formula, symmetry, functional, volume per atom [Å^3/atom]
AuYTe2, Pnnm, r2SCAN+rVV10, 31
CsY3As2S2, R-3m, r2SCAN meta-GGA, 27